Simulation summary

Task: estimate the ωB97M-V//ωB97X-D3(BJ) result for gaseous GaMe2(SH) (name: dimethyl(sulfanyl)gallium).
Answer: cation relaxation energy (E$_{relaxed}$ − E$_{neutral}$ geometry) -0.60 eV

Task: estimate the r2SCAN+rVV10 result for the F-capped α-cristobalite SiO$_2$ (101) facet (4.9 F per nm² before adsorption) loaded with 0.6 adsorbed HF per nm² (1.63 nm² surface cell) (remark: a rebuilt layer, which a real surface needn't reach).
Answer: vacuum-level shift ΔE$_{vac}$ from the unmodified surface, with the slab-interior potential as reference -0.24 eV

Task: estimate the r2SCAN+rVV10 result for one NO molecule in organosilicate glass (SiCOH) with CH3/Si = 1/3 (Si$_{30}$C$_{10}$O$_{55}$H$_{30}$ model) (at rest in the lowest-energy site of one cell, centered 2.81 Å from the nearest atom of the pristine glass, shortest contact O–H 2.53 Å) (remark: the glass is a bond-switching model; the search can miss sites where the gas takes an electron or reacts).
Answer: harmonic vibrational frequency of the guest's highest mode with the glass atoms frozen 1980 cm⁻¹, 2nd highest harmonic frequency from the guest-only partial Hessian 160 cm⁻¹, 3rd highest harmonic frequency from the guest-only partial Hessian 100 cm⁻¹, ω$_{harm}$ of the guest (4th highest mode, fixed host) 80 cm⁻¹, ω$_{harm}$ of the guest (5th highest mode, fixed host) 60 cm⁻¹ and ω$_{harm}$ of the guest (6th highest mode, fixed host) 50 cm⁻¹

Q: What does r2SCAN+rVV10 with HSE06 band edges give for $\mathrm{Mo_{i}}$ in 1T-HfS$_2$ (growth conditions chosen to minimise the dopant's formation energy, Mo chemical potential 0 eV referenced to the element) (remark: a lower state may be missing; not converged with the cell's size; not checked against measurements)?
A: The charge-state +5 formation energy (E$_F$ at the VB maximum) is -2.06 eV and the charge-state +4 formation energy (E$_F$ at the VB maximum) is -2.69 eV.

Q: What does CCSD(T)//ωB97X-D3(BJ) give for the gas-phase DEA channel RhCl(CO) + e⁻ → RhCl⁻ + CO (remark: not checked against measurements; a ground state's spin is unsure)?
A: The thermodynamic energy threshold E$_{thr}$ at 0 K is 0.37 eV.

Q: What does a collision-limit estimate on ωB97M(2)//PBE0-D3(BJ) give for the gas-phase reaction RuI4 → RuI3 + I (remark: not checked against measurements)?
A: The upper-limit estimate of log10(k$_∞$ / s⁻¹) at T = 200 °C is -3.8, the upper-limit estimate of log10(k$_∞$ / s⁻¹) at T = 300 °C is 0.1 and the upper-limit estimate of log10(k$_∞$ / s⁻¹) at T = 400 °C is 2.8.

Task: estimate the PBEsol result for the Al-doped (20$\bar{2}$1)[1$\bar{2}$10] symmetric tilt GB in hcp Ru (0.72 nm² per solute atom) (remark: only its sign in r2SCAN was checked against measurements).
Answer: solute-induced change in the work of separation per solute atom in the Rice-Wang model, lowest-energy site on either fracture surface (negative = embrittling) -0.67 eV

Q: What does scalar-relativistic Hartree-Fock give for the Ar + Pb system (two neutral atoms in free space) (lowest state identified, atoms colliding head-on, vs. initial relative kinetic energy) (remark: not checked against measurements; lacks spin-orbit coupling, which matters here)?
A: The r$_{min}$(E = 1 eV) is 2.502 Å, the r$_{min}$(E = 3 eV) is 2.173 Å, the r$_{min}$(E = 10 eV) is 1.818 Å, the r$_{min}$(E = 30 eV) is 1.502 Å and the r$_{min}$(E = 100 eV) is 1.164 Å.